DFT results

formula	space group	case	method	remark	energy of substitution [eV]
magnesium mercury selenide (Mg<sub>3</sub>HgSe<sub>4</sub>)	P-43m	antimony substitutional on selenium, substitution level 1/16	r2SCAN+rVV10	doubtful: it includes the strain energy of another functional's geometry	3.21
strontium silver copper antimonide (SrAgCu<sub>2</sub>Sb<sub>2</sub>)	P-3m1	gallium substitutional on antimony, substitution level 1/8	GGA-PBEsol	-	0.43
Pt<sub>7</sub>Ag<sub>5</sub> intermetallic	Cm	iron substitutional on platinum (site 5 of 7), substitution level 1/21	GGA-PBEsol	-	-0.10
FeB-type titanium monosilicide	Pnma	silver substitutional on silicon, substitution level 1/16	r²SCAN	-	2.58
kotulskite (palladium monotelluride)	P6<sub>3</sub>/mmc	selenium substitutional on tellurium, substitution level 1/16	GGA-PBEsol	-	0.27
Rb2LiAsO4	Cmc21	F substituting for O (site 3 of 3), 1 in 24	r2SCAN+rVV10	-	0.17
tin germanide (Sn<sub>3</sub>Ge<sub>13</sub>)	Cm	indium substitutional on tin (site 1 of 3), substitution level 1/6	GGA-PBEsol	-	0.37
Mg<sub>2</sub>Ir<sub>5</sub>B<sub>2</sub>Ge	P4/mbm	carbon substitutional on boron, substitution level 1/8	HSE06	doubtful: it includes the strain energy of another functional's geometry	2.80
ScRh<sub>2</sub>Pt intermetallic	P4/mmm	titanium substitutional on scandium, substitution level 1/8	HSE06	doubtful: it includes the strain energy of another functional's geometry	0.14
A15 Cr<sub>3</sub>Ge	-	silver substitutional on chromium, substitution level 1/24	SevenNet-0 (machine-learned potential)	-	2.42
wolframite-type indium tantalate	-	zinc substitutional on indium, substitution level 1/4	PET-OMat-S+D3(BJ) (machine-learned potential)	-	2.43
scheelite-type calcium molybdate	I4<sub>1</sub>/a	nickel substitutional on molybdenum, substitution level 1/4	r²SCAN	-	10.38